Computed values

* C11H7AuIN in P-1, at 8 GPa: r²SCAN+D3(BJ) longest distance from H to its first shell of neighbours 1.079 Å, change in volume -24.28 %
* C6H6N2OS2 in P21, at 2 GPa: r²SCAN+D3(BJ) longest distance from H to its first shell of neighbours 1.083 Å, change in volume -10.11 %
* C30H12O4 in P-1, at 2 GPa: HSE06+D3 longest distance from H to its first shell of neighbours 1.082 Å, change in volume -10.18 %
* H4MnO2Cl2 in C2/m, under uniaxial strain of -3% in the [001] direction: r2SCAN (remark: not the ground state) longest distance from H to its first shell of neighbours 0.976 Å, mean transverse strain 0.878 %
* C2H7ClN4O5 in P21/c: r²SCAN+D3(BJ) longest distance from H to its first shell of neighbours 1.022 Å
* C16H10ZnN4S4 in C2, -1% biaxial strain in the (010) plane: r²SCAN+D3(BJ) longest distance from H to its first shell of neighbours 1.083 Å, strain normal to the (010) plane 1.805 %
* CsHTe in P21/m, at 0.5 GPa: PBEsol longest distance from H to its first shell of neighbours 1.686 Å, change in volume -10.14 %
* C20H16Br2 in P-1, -0.8% equibiaxial strain in (001): HSE06+D3 longest distance from H to its first shell of neighbours 1.086 Å, strain normal to the (001) plane 0.224 %
* C14H14N4O6 in P-1, at 6 GPa: r²SCAN+D3(BJ) longest distance from H to its first shell of neighbours 1.089 Å, change in volume -15.93 %
* C6H6 in Pbca, +2.25% biaxial strain in the (010) plane: r²SCAN+D3(BJ) longest distance from H to its first shell of neighbours 1.084 Å, strain normal to the (010) plane -2.162 %
* C6H4F8N2O6 in P-1, at 2 GPa: HSE06+D3 longest distance from H to its first shell of neighbours 1.090 Å, change in volume -10.76 %
* C4H9N5 in C2/c, -1% biaxial strain in the (001) plane: HSE06+D3 longest distance from H to its first shell of neighbours 1.092 Å, strain normal to the (001) plane 1.081 %
* C22H12N2O2S in P-1, at 1 GPa: rVV10 longest distance from H to its first shell of neighbours 1.091 Å, change in volume -5.746 %
* C12H8AgN5O3 in C2, at 2 GPa: r²SCAN+D3(BJ) longest distance from H to its first shell of neighbours 1.081 Å, change in volume -9.467 %
* CH3Cl3Sn in Pnma, at 1 GPa: HSE06+D3 longest distance from H to its first shell of neighbours 1.086 Å, change in volume -12.30 %
* C6H6Se4 in P21, at 1.5 GPa: HSE06+D3 longest distance from H to its first shell of neighbours 1.097 Å, change in volume -12.26 %
* C7H8N4S in P21, -3% equibiaxial strain in (001): HSE06+D3 longest distance from H to its first shell of neighbours 1.092 Å
* C10H6S2 in P-1, at 3 GPa: r²SCAN+D3(BJ) longest distance from H to its first shell of neighbours 1.079 Å, change in volume -13.48 %
* C31H19N3 in Cc, at 4.5 GPa: rVV10 longest distance from H to its first shell of neighbours 1.091 Å, change in volume -16.71 %
* C22H24S2 in P-1: HSE06+D3 longest distance from H to its first shell of neighbours 1.096 Å
* H3PO4 in Cm, at 2 GPa: HSE06+D3 longest distance from H to its first shell of neighbours 0.987 Å, change in volume -10.19 %
* C22H4F8O2 in P-1, at 2 GPa: r²SCAN+D3(BJ) longest distance from H to its first shell of neighbours 1.082 Å
* C6H6Cl6FeO9Ru2 in P-1: r²SCAN+rVV10 longest distance from H to its first shell of neighbours 0.991 Å
* Sn4H8N2S2 in C2/c, +2% equibiaxial strain in (001): r²SCAN+rVV10 longest distance from H to its first shell of neighbours 1.718 Å, strain normal to the (001) plane -0.840 %
* CH7N7O4 in Pc, +2.4% equibiaxial strain in (001): r²SCAN+D3(BJ) longest distance from H to its first shell of neighbours 1.018 Å
* C3HClTe3 in P21/c, at 6 GPa: r²SCAN+D3(BJ) longest distance from H to its first shell of neighbours 1.080 Å, change in volume -19.97 %
* C8H16N2O8S2 in P-1, at 3 GPa: HSE06+D3 longest distance from H to its first shell of neighbours 1.336 Å, change in volume -10.00 %
* C18H16S2 in P21/c, at 4.5 GPa: r²SCAN+D3(BJ) longest distance from H to its first shell of neighbours 1.096 Å, change in volume -17.27 %
* C3H5N9 in P-1: r²SCAN+D3(BJ) longest distance from H to its first shell of neighbours 1.092 Å
* C18H12Br4 in P-1, +2.4% equibiaxial strain in (001): HSE06+D3 longest distance from H to its first shell of neighbours 1.088 Å
* C7H9N in Fdd2: HSE06+D3 longest distance from H to its first shell of neighbours 1.093 Å
* C8H6Te2 in P21/c, at 1.5 GPa: HSE06+D3 longest distance from H to its first shell of neighbours 1.086 Å, change in volume -11.73 %